Computed values

1. Ta3Nb3As2P4 (Imm2), 1 + 1 superlattice: PBEsol (remark: doubtful: it includes the strain energy of another functional's geometry) formation energy per atom -0.93 eV/atom
2. In4Al2PNSb4 (P-4m2), 1 + 1 superlattice: PBE+SOC (remark: doubtful: it includes the strain energy of another functional's geometry) formation energy per atom 0.03 eV/atom
3. trigonal intermetallic Zr3Nb3Hg2 (P321), periodic 3/3 multilayer: LDA density of electronic states g(E) within roughly 0.4 eV on either side of the Fermi level 1.015 states/eV per atom
4. trigonal H2CaCdO2Cl2 (P3m1), periodic 1/1 multilayer: SevenNet-0 (machine-learned potential) volume 16.4 Å^3/atom
5. antiperovskite Sr3SnO (Pm-3m): MACE-MPA-0+D3(BJ) (machine-learned potential) formation energy per atom -1.67 eV/atom
6. CdHgZn2Se2Te2 (Pmm2), 1 + 1 superlattice: PET-OMat-S+D3(BJ) (machine-learned potential) formation energy per atom -0.38 eV/atom
7. tetragonal manganese silver zinc nitride Mn6AgZnN2 (P4/mmm): PBEsol density of electronic states g(E) within roughly 0.4 eV on either side of the Fermi level 0.890 states/eV per atom, spin polarization near the Fermi level -11.47 %, highest spin moment of any atom 3.193 Bohr magnetons
8. rhombohedral RuZrPbSnO6 (R3m), periodic 2/2 multilayer: PBE calculated band gap E_g 0.00 eV
9. hexagonal chromium nitride CrN (P63/mmc): PBE (remark: doubtful: it includes the strain energy of another functional's geometry) formation energy per atom -0.47 eV/atom [expt.: CrN (fcc, Fm-3m): formation enthalpy = -123.5 kJ/mol (298 K)]
10. SiSe2 (Ibam): LDA (remark: doubtful: it relaxed to a cell whose proportions differ from the given one's by over 8%) electron band mass 0.50 m_e
11. molybdenum telluride MoTe2, nanosheet, bilayer, 180° twist, Te on top of Te: LDA (VWN) calculated band gap E_g 1.10 eV
12. orthorhombic VTiSiGe (Pmmm), periodic 2/2 multilayer: revTPSS density of electronic states g(E) within roughly 0.4 eV on either side of the Fermi level 0.622 states/eV per atom